| formula | system | method | remark | result |
|---|---|---|---|---|
| aqueous cleavage of the Si-O bond of Si(CH2NH2)(OH)2-OSiH3 (a cluster model of a low-k film or a silane's monolayer) by HF | 3 additional explicit H₂O, etchant at 1 mol L⁻¹, associative reaction path | PBE0-D3(BJ)/SMD//B3LYP-D4 | this method missed its lab check | Gibbs energy barrier at 25 °C (largest rise from the reactants or any minimum reached first) 52.8 kJ/mol; log10 of the Eyring rate per bond in s⁻¹ (25 °C, 1 mol/L of etchant) 3.5 |
| aqueous reaction of HF with Zr(OH)3-NH2 (a model cluster for the oxidised surface of zirconium nitride) that breaks the Zr–N bond | 3 added explicit waters, c(etchant) = 1 mol/L, via initial addition of the new group to the metal | ωB97M-V/C-PCM//B3LYP-D4 | this method missed its lab check; the metal has fewer neighbors than in many solids, so may react far more easily than its film; the metal may hold too few waters; ωB97M-V's barriers on metals are below measured ones | Gibbs energy barrier at 25 °C (largest rise from the reactants or any minimum reached first) 61.0 kJ/mol; log10 of the Eyring rate per bond in s⁻¹ (25 °C, 1 mol/L of etchant) 2.1 |
| the aqueous cleavage of the Si-N bond of Si(NH2)2F-NHSiH3 (a cluster model of silicon nitride) by HF | 3 further explicit waters, etchant at 1 mol/L, associative path | PBE0-D3(BJ)/SMD//B3LYP-D4 | this method missed its lab check; probably overstates the barrier, as another protonated group would leave first; another path, with a much lower barrier, may be taken instead; ωB97M-V's Si-N barriers are far below those from measured etch rates | Gibbs energy barrier at 25 °C (largest rise from the reactants or any minimum reached first) 59.9 kJ/mol; log10 of the Eyring rate per bond in s⁻¹ (25 °C, 1 mol/L of etchant) 2.3 |
| the aqueous cleavage of the Si-O bond of Si-OH at a corner of the cube Si8O12, whose other corners bear H (a cluster model of SiO2) by HF | 3 further explicit waters, etchant at 1 mol/L, associative path | ωB97M-V/C-PCM//B3LYP-D4 | this method missed its lab check | Gibbs energy barrier at 25 °C (largest rise from the reactants or any minimum reached first) 47.8 kJ/mol; log10 of the Eyring rate per bond in s⁻¹ (25 °C, 1 mol/L of etchant) 4.4 |
| Zr–O bond-breaking reaction of Zr(OH)3-OZr(OH)3 (ZrO2 cluster model) in water with NH2OH as the O-nucleophile | alternative path (not the lowest found) with the incoming ligand adding to the metal first, 3 extra explicit waters, 1 M etchant | r2SCAN-D4/SMD//B3LYP-D4 | this method missed its lab check; the metal has fewer neighbors than in many solids, so may react far more easily than its film; the metal may hold too few waters; ωB97M-V's barriers on metals are below measured ones; forms with a further bridge, which can be much lower, were left out | Gibbs energy barrier at 25 °C (largest rise from the reactants or any minimum reached first) 65.3 kJ/mol |
| the aqueous oxidation of the Ge-H bond of GeF3-H by HO2⁻ | 3 further explicit waters, etchant at 1 mol/L, an alternative to the lowest path found, multistep oxidation | ωB97M-V/C-PCM//B3LYP-D4 | this method missed its lab check; rough, as a constrained structure stands in for a saddle; ωB97M-V's barriers for Ge and SiGe are far above those from measured etch rates | Gibbs energy barrier at 25 °C (largest rise from the reactants or any minimum reached first) 125.2 kJ/mol |
| wet-etch step in which aqueous OH⁻ breaks the Si-Sn bond of the SiGeSn cluster model SiF3-SnH3 | 3 additional explicit H₂O, etchant at 1 mol L⁻¹, associative reaction path | ωB97M-V/SMD//B3LYP-D4 | this method missed its lab check; rough, as its top isn't a saddle | Gibbs energy barrier at 25 °C (largest rise from the reactants or any minimum reached first) 35.8 kJ/mol; log10 of the Eyring rate per bond in s⁻¹ (25 °C, 1 mol/L of etchant) 6.5 |
| aqueous cleavage of the Si-O bond of Si(OH)3-OAs(OH)2 (a cluster model of arsenic-doped oxide) by HF with H3O⁺ | associative alternative to the most favorable pathway found, 1 M etchant as a preformed complex, 3 added explicit waters | ωB97M-V/SMD//B3LYP-D4 | this method missed its lab check | Gibbs energy barrier at 25 °C (largest rise from the reactants or any minimum reached first) 53.4 kJ/mol |